Calculated properties

gaseous Rh(MeCp)2, name: bis(methylcyclopentadienyl)rhodium | ωB97M-V//ωB97X-D3(BJ) (remark: a ground state's spin is unsure) | Rh 4d share of the extra electron's orbital in the relaxed anion 52 % | C 2p share of the extra electron's orbital in the relaxed anion 47 % | root-mean-square radius of the extra electron's orbital in the relaxed anion 2.1 Å
gaseous Rh(CO)(PH3), name: carbonyl(phosphine)rhodium | ωB97M-V//ωB97X-D3(BJ) | Rh 4d share of the extra electron's orbital in the relaxed anion 66 % | Rh 5s share of the extra electron's orbital in the relaxed anion 22 % | root-mean-square radius of the extra electron's orbital in the relaxed anion 1.6 Å
gaseous Rh(CO)(PMe3), name: carbonyl(trimethylphosphine)rhodium | ωB97M-V//ωB97X-D3(BJ) | Rh 4d share of the extra electron's orbital in the relaxed anion 65 % | Rh 5s share of the extra electron's orbital in the relaxed anion 21 % | C 2s share of the extra electron's orbital in the relaxed anion 4 % | root-mean-square radius of the extra electron's orbital in the relaxed anion 1.6 Å